{"compound": "BaNiGa₃", "space_group": "Cmcm, no. 63", "method": "DFT-r2SCAN", "elastic constant C44 [GPa]": 34.2, "elastic constant C55 [GPa]": 35.1, "elastic constant C66 [GPa]": 37.6}